DFT results

Q: What does optB88-vdW give for pyrite-type MgO₂ (biaxially strained by -0.5% in the (001) plane)?
A: The strain energy is 0.414 meV/atom and the average in-plane stress (tensile positive) is -1.368 GPa.

Q: What does SOGGA11 give for the niobium arsenide NbAs [I4₁md] (biaxially strained by +1.2% in the (100) plane)?
A: The strain energy is 3.060 meV/atom and the average in-plane stress (tensile positive) is 2.749 GPa.

Q: What does GGA-PBEsol give for Rb2Ga2SiGe [P-6m2] (+2% biaxial strain in the (0001) plane)?
A: The strain energy is 8.586 meV/atom and the average in-plane stress (tensile positive) is 2.203 GPa.

Task: estimate the GGA-PBEsol result for the gold copper aluminum selenide AuCuAl₂Se₄ [I4̄] (shear strain of +1.12% between the [100] and [001] directions).
Answer: strain energy 0.220 meV/atom and shearing stress 0.272 GPa